According to ωB97M-V/C-PCM//B3LYP-D4, the aqueous cleavage of the Si-N bond of Si(NH2)-NH at a corner of the cage Si4(NH)6, whose other corners bear H (a cluster model of silicon nitride) by acid hydrolysis with H3O⁺ (plus 3 explicit H2O, etchant conc. 1 M, proceeding associatively) (remark: this method missed its lab check) has a G(reactant complex) − G(separated reactants) at 25 °C of -19.9 kJ mol⁻¹, a Gibbs free energy of the first transition state (Si-O bond formation) relative to the separated reactants at 25 °C of -7.3 kJ mol⁻¹, a free energy of the adduct intermediate relative to the isolated reactants at 25 °C of -18.9 kJ mol⁻¹, a Gibbs free energy of TS2 (Si–N bond cleavage) relative to the separated reactants at 25 °C of -16.3 kJ mol⁻¹ and a Gibbs free energy of the product complex relative to the separated reactants at 25 °C of -151.0 kJ mol⁻¹.
At the ωB97M-V/C-PCM//B3LYP-D4 level, the aqueous cleavage of the Si-Si bond of SiH-Si across the dimer of a nine-atom cage cut from Si(100) and capped with H (a cluster model of silicon) by F⁻ (plus 3 explicit H2O, etchant conc. 1 M, proceeding associatively) (remark: this method missed its lab check) shows a G(reactant complex) − G(separated reactants) at 25 °C of 40.4 kJ mol⁻¹, a Gibbs free energy of the first transition state (Si-F bond formation) relative to the separated reactants at 25 °C of 65.6 kJ mol⁻¹, a G(first intermediate, adduct) − G(separated reactants) at 25 °C of 47.7 kJ mol⁻¹, a ΔG of the second intermediate vs. separated reactants (bond broken, new group bound to the center, 25 °C) of 53.7 kJ mol⁻¹, a ΔG(INT3) vs. separated reactants (bond broken, new group on the center, 25 °C) of 58.3 kJ mol⁻¹ and a Gibbs free energy of the fourth transition state (H transfer) relative to the separated reactants at 25 °C of 78.8 kJ mol⁻¹.
According to ωB97M-V/C-PCM//B3LYP-D4, the Si–N scission reaction between F⁻ and a water-solvated silicon nitride cluster (Si(OH)$_{3}$-NHSiH$_{3}$) (1 further explicit water, etchant at 1 mol/L, associative path) (remark: this method missed its lab check; with so few waters the separated reactants lie too high, so the etchant seems too reactive) has a G(reactant complex) − G(separated reactants) at 25 °C of -17.0 kJ mol⁻¹, a Gibbs free energy of the first transition state (Si-F bond formation) relative to the separated reactants at 25 °C of 3.2 kJ mol⁻¹, a G(first intermediate, adduct) − G(separated reactants) at 25 °C of -11.9 kJ mol⁻¹, a ΔG(IM2) relative to isolated reactants (adduct, T = 25 °C) of 41.2 kJ mol⁻¹ and a Gibbs free energy of the product complex relative to the separated reactants at 25 °C of -22.0 kJ mol⁻¹.
According to PBE0-D3(BJ)/SMD//B3LYP-D4, the Si-F cleavage reaction between the OH⁻ anion and halogen-etched silicon in aqueous media (cluster model: Si(SiH$_{3}$)$_{3}$-F) (1 further explicit water, etchant at 1 mol/L, associative path) (remark: this method missed its lab check; with so few waters the separated reactants lie too high, so the etchant seems too reactive) has a G(reactant complex) − G(separated reactants) at 25 °C of 27.7 kJ mol⁻¹, a free energy of the adduct intermediate relative to the isolated reactants at 25 °C of -32.5 kJ mol⁻¹, a Gibbs free energy of TS2 (Si–F bond cleavage) relative to the separated reactants at 25 °C of -30.7 kJ mol⁻¹ and a Gibbs free energy of the product complex relative to the separated reactants at 25 °C of -56.8 kJ mol⁻¹.
At the r2SCAN-D4/SMD//B3LYP-D4 level, the aqueous cleavage of the Ge-F bond of [GeF4-F]⁻ by water (3 further explicit waters, in pure water, associative path) (remark: this method missed its lab check) shows a G(reactant complex) − G(separated reactants) at 25 °C of 17.2 kJ mol⁻¹, a Gibbs free energy of the first transition state (Ge-O bond formation) relative to the separated reactants at 25 °C of 25.5 kJ mol⁻¹, a G(first intermediate, adduct) − G(separated reactants) at 25 °C of -35.2 kJ mol⁻¹, a ΔG(IM2) relative to isolated reactants (adduct, T = 25 °C) of -21.8 kJ mol⁻¹, a G$_{rel}$ of the 3rd TS (Ge–F bond scission with H transfer, T = 25 °C, zero at isolated reactants) of 25.8 kJ mol⁻¹ and a Gibbs free energy of the product complex relative to the separated reactants at 25 °C of -12.5 kJ mol⁻¹.
At the LC-ωPBE-D3(BJ)/SMD//B3LYP-D4 level, the aqueous cleavage of the Si-N bond of Si(NHSiH3)3-NH2 (a cluster model of silicon nitride) by H2SO4 (3 further explicit waters, etchant at 1 mol/L, its parts already together, associative path) (remark: this method missed its lab check) shows a G(reactant complex) − G(separated reactants) at 25 °C of -36.3 kJ mol⁻¹, a G(first intermediate, adduct) − G(separated reactants) at 25 °C of -17.5 kJ mol⁻¹, a Gibbs free energy of TS2 (2 H transfers) relative to the separated reactants at 25 °C of -11.7 kJ mol⁻¹, a ΔG(IM2) relative to isolated reactants (adduct, T = 25 °C) of -47.2 kJ mol⁻¹, a free energy at 25 °C of the third activated complex (cleavage of the Si-N bond) with the separated reactants taken as zero of -16.5 kJ mol⁻¹ and a Gibbs free energy of the product complex relative to the separated reactants at 25 °C of -91.5 kJ mol⁻¹.
According to PBE0-D3(BJ)/SMD//B3LYP-D4, breaking of the Si–O bond in the SiO$_{2}$ model compound Si(OSiH$_{3}$)$_{3}$-OH by ethanoic acid under aqueous conditions (plus 3 explicit H2O, etchant conc. 1 M, proceeding associatively) (remark: this method missed its lab check) has a G(reactant complex) − G(separated reactants) at 25 °C of 13.2 kJ mol⁻¹, a ΔG‡(TS1) vs. separated reactants (Si–O formation + H transfer, 25 °C) of 60.8 kJ mol⁻¹, a free energy of the adduct intermediate relative to the isolated reactants at 25 °C of 62.2 kJ mol⁻¹, a Gibbs free energy of TS2 (Si–O bond cleavage) relative to the separated reactants at 25 °C of 72.3 kJ mol⁻¹ and a Gibbs free energy of the product complex relative to the separated reactants at 25 °C of 47.2 kJ mol⁻¹.
According to LC-ωPBE-D3(BJ)/SMD//B3LYP-D4, low-k OSG hydrolysis in water with H$_{3}$PO$_{4}$ assisting (cluster Si(OSiH$_{3}$)(CH$_{3}$)$_{2}$-OSiH$_{3}$, Si-O bond broken) (3 additional explicit water molecules, 1 M etchant, direct pathway without adduct formation) (remark: this method missed its lab check) has a G(reactant complex) − G(separated reactants) at 25 °C of 23.7 kJ mol⁻¹, a free-energy barrier from the separated reactants for forming one Si–O bond and cleaving another Si–O bond with 4 hydrogen transfers at 25 °C of 97.9 kJ mol⁻¹ and a Gibbs free energy of the product complex relative to the separated reactants at 25 °C of 36.8 kJ mol⁻¹.
According to LC-ωPBE-D3(BJ)/SMD//B3LYP-D4, Si–O bond rupture in the Si(NH$_{2}$)$_{2}$(OH)-OSiH$_{3}$ cluster model of silicon oxynitride on reaction with H2O in aqueous medium (in neat water with 3 additional explicit waters, associative route) (remark: this method missed its lab check) has a G(reactant complex) − G(separated reactants) at 25 °C of 13.5 kJ mol⁻¹, a relative Gibbs free energy of TS1 (Si-O bond forming and 2 H transfers, 25 °C, separated reactants set to zero) of 55.5 kJ mol⁻¹, a G(first intermediate, adduct) − G(separated reactants) at 25 °C of -12.5 kJ mol⁻¹, a free energy of the hydrogen-transfer transition state TS2 with respect to the isolated reactants at 25 °C of 8.8 kJ mol⁻¹, a ΔG(IM2) relative to isolated reactants (adduct, T = 25 °C) of 1.2 kJ mol⁻¹ and a Gibbs free energy of TS3 (Si–O bond formation with H transfer) relative to the separated reactants at 25 °C of 47.8 kJ mol⁻¹.
According to ωB97M-V/SMD//B3LYP-D4, the reaction of aqueous HF with Si(SiH$_{3}$)F$_{2}$-H (a cluster model of silicon) that breaks the Si-H bond (plus 3 explicit H2O, etchant conc. 1 M, proceeding associatively) (remark: this method missed its lab check) has a G(reactant complex) − G(separated reactants) at 25 °C of 19.6 kJ mol⁻¹, a ΔG‡(TS1) vs. separated reactants (Si–F formation + H transfer, 25 °C) of 22.7 kJ mol⁻¹, a free energy of the adduct intermediate relative to the isolated reactants at 25 °C of 12.1 kJ mol⁻¹, a ΔG$_{TS2}$ (Si-H breaking + H transfer, T = 25 °C, relative to the free reactants) of 51.4 kJ mol⁻¹ and a Gibbs free energy of the product complex relative to the separated reactants at 25 °C of -74.9 kJ mol⁻¹.
At the ωB97M-V/C-PCM//B3LYP-D4 level, the aqueous cleavage of the Si-N bond of Si(NH2)2(OH)-NH2 (a cluster model of silicon nitride) by acid hydrolysis with H3O⁺ (3 further explicit waters, etchant at 1 mol/L, associative path) (remark: this method missed its lab check) shows a G(reactant complex) − G(separated reactants) at 25 °C of -31.5 kJ mol⁻¹, a Gibbs free energy of the first transition state (Si-O bond formation) relative to the separated reactants at 25 °C of -9.5 kJ mol⁻¹, a Gibbs free energy of TS2 (3 H transfers) relative to the separated reactants at 25 °C of -6.0 kJ mol⁻¹, a ΔG(IM2) relative to isolated reactants (adduct, T = 25 °C) of -87.8 kJ mol⁻¹, a free energy at 25 °C of the third activated complex (cleavage of the Si-N bond) with the separated reactants taken as zero of -59.1 kJ mol⁻¹ and a Gibbs free energy of the product complex relative to the separated reactants at 25 °C of -133.6 kJ mol⁻¹.
At the ωB97M-V/C-PCM//B3LYP-D4 level, Si nitride Si-N scission by H$_{2}$SO$_{4}$ (SiF$_{3}$-N(SiH$_{3}$)$_{2}$ cluster, aqueous phase) (microsolvated by 3 additional H2O, c(preassociated etchant) = 1 mol/L, associative path) (remark: this method missed its lab check) shows a G(reactant complex) − G(separated reactants) at 25 °C of 35.6 kJ mol⁻¹, a G(first intermediate, adduct) − G(separated reactants) at 25 °C of 47.2 kJ mol⁻¹, a free energy of the hydrogen-transfer transition state TS2 with respect to the isolated reactants at 25 °C of 50.7 kJ mol⁻¹, a ΔG(IM2) relative to isolated reactants (adduct, T = 25 °C) of 31.7 kJ mol⁻¹, an Int3 adduct free energy vs. free reactants (25 °C) of 27.8 kJ mol⁻¹ and a Gibbs energy of the fourth transition state relative to the separated reactants (Si-O forms and H transfer, 25 °C) of 50.0 kJ/mol.
At the LC-ωPBE-D3(BJ)/SMD//B3LYP-D4 level, the aqueous cleavage of the Si-O bond of SiH-O at a corner of the cage Si4O6, whose other corners bear H (a cluster model of hydrogen silsesquioxane) by HF2⁻ (3 further explicit waters, etchant at 1 mol/L, associative path) (remark: this method missed its lab check) shows a G(reactant complex) − G(separated reactants) at 25 °C of 33.1 kJ mol⁻¹, a free energy of the adduct intermediate relative to the isolated reactants at 25 °C of 7.0 kJ mol⁻¹, a Gibbs free energy of TS2 (Si–O bond cleavage) relative to the separated reactants at 25 °C of 16.2 kJ mol⁻¹ and a Gibbs free energy of the product complex relative to the separated reactants at 25 °C of -61.2 kJ mol⁻¹.
At the PBE0-D3(BJ)/SMD//B3LYP-D4 level, the H$_{3}$O⁺-assisted aqueous reaction of HF with the low-k SiOCH model cluster Si(OH)$_{3}$-CH$_{3}$ that breaks the Si–C bond (microsolvated by 3 additional H2O, c(preassociated etchant) = 1 mol/L, associative path) (remark: this method missed its lab check) shows a G(reactant complex) − G(separated reactants) at 25 °C of 15.7 kJ mol⁻¹, a relative Gibbs free energy of TS1 (Si-F bond forming and 3 H transfers, 25 °C, separated reactants set to zero) of 67.3 kJ mol⁻¹, a free energy of the adduct intermediate relative to the isolated reactants at 25 °C of 24.1 kJ mol⁻¹, a Gibbs free energy of TS2 (Si–C bond cleavage with 2 H transfers) relative to the separated reactants at 25 °C of 154.7 kJ mol⁻¹ and a Gibbs free energy of the product complex relative to the separated reactants at 25 °C of -79.3 kJ mol⁻¹.
At the LC-ωPBE-D3(BJ)/SMD//B3LYP-D4 level, the wet-etch step in which HF in water breaks the Si-C bond of the SiC or SiCO model cluster SiF$_{3}$-CH(SiH$_{3}$)$_{2}$ (plus 3 explicit H2O, etchant conc. 1 M, proceeding associatively) (remark: this method missed its lab check) shows a G(reactant complex) − G(separated reactants) at 25 °C of 29.6 kJ mol⁻¹, a ΔG‡(TS1) vs. separated reactants (Si–F formation + H transfer, 25 °C) of 32.8 kJ mol⁻¹, a free energy of the adduct intermediate relative to the isolated reactants at 25 °C of 8.4 kJ mol⁻¹, a Gibbs energy of the second transition state relative to the separated reactants (Si-O forms, Si-C breaks and 2 H transfers, 25 °C) of 148.8 kJ/mol and a Gibbs free energy of the product complex relative to the separated reactants at 25 °C of -59.9 kJ mol⁻¹.
According to ωB97M-V/SMD//B3LYP-D4, the aqueous-phase Ge–O bond-breaking reaction between HCl and GeH$_{3}$-OH (microsolvated by 3 additional H2O, c(preassociated etchant) = 1 mol/L, associative path) (remark: this method missed its lab check) has a G(reactant complex) − G(separated reactants) at 25 °C of 8.0 kJ mol⁻¹, a relative Gibbs free energy of TS1 (Ge-Cl bond forming and 2 H transfers, 25 °C, separated reactants set to zero) of 26.4 kJ mol⁻¹, a free energy of the adduct intermediate relative to the isolated reactants at 25 °C of -4.2 kJ mol⁻¹ and a Gibbs free energy of the product complex relative to the separated reactants at 25 °C of -6.3 kJ mol⁻¹.